Calculated properties

HSE06 predicts that BaLa2In2S7 (space group Pbam) has a computed least direct gap of 2.24 eV and a computed band gap with spin-orbit coupling of 2.23 eV.
r2SCAN gives LaMgPd2P2 (space group #164) an electrons per atom (filled shells, La 5d) of 2.1, an electrons per atom (filled shells, La 4f) of 0.2, a band centre from the Fermi level (filled shells, La 4f) of -1.71 eV, an electrons per atom (filled shells, Pd 4d) of 9.3, a band centre from the Fermi level (filled shells, Pd 4d) of -3.40 eV and an electrons per atom (filled shells, P 3p) of 4.0.
r²SCAN+rVV10 gives H2SeO4 (space group P212121) an electron density of states mass of 0.62 m_e, an effective density of conduction states at 300 K of 1.2e+19 per cm³, a distance to the next conduction band of 1.13 eV, a hole mass of 7.2 m_e, a hole density of states mass of 11 m_e and an effective density of valence states at 300 K of 8.8e+20 per cm³.
r2SCAN predicts that Ca2HfRuO6 (space group P21/c) has a net magnetic moment of 0.20 μB per atom.
r2SCAN gives Sc2Pd5Au5 (space group #12) a unscreened plasma energy of free electrons of 4.17 eV, a least unscreened plasma energy over polarisations of 3.54 eV, a sunlight absorbed by an opaque piece of 41 %, a daylight through a 10 nm film of 20 %, a width of hyperbolic range of 0.00 eV and a mean interband ε2 from 800 to 2500 nm of 32.
HSE06 predicts that MgZnPtO4 (space group #74) has a computed band gap of 2.70 eV.
r2SCAN gives LaIn2Sn (space group #123) a mean Bader charge (La) of 1.27 e, a mean Bader charge (In) of -0.30 e and a mean Bader charge (Sn) of -0.67 e.
r2SCAN gives Ca2CuAu3Sn4 (space group P-4m2) a field gradient Vzz (Ca) of 0.96 ×10²¹ V/m², a field gradient's asymmetry (Ca) of 0.10, a quadrupole coupling size (Ca) of 0.952 MHz, a highest NQR line (Ca) of 0.204 MHz, a field gradient Vzz (Cu) of -0.80 ×10²¹ V/m² and a field gradient's asymmetry (Cu) of 0.00.
r2SCAN gives AcAlNpO6 (space group #149) a formation energy of -3.32 eV per atom.
r2SCAN gives ScAl2CON (space group #166) a bulk over shear modulus of 1.43, a longitudinal sound speed of 10.3 km/s, a transverse sound speed of 6.19 km/s, a mean sound speed of 6.85 km/s, a Debye temperature of 914 K and a minimum lattice thermal conductivity of 2.5 W/(m K).
HSE06 gives CsPbErCl6 (space group #149) (remark: 4f levels left out) a computed least direct gap of 5.69 eV.
r²SCAN+rVV10 gives BaPdNpTe3 (space group P21/m) a net magnetic moment of 0.65 μB per atom.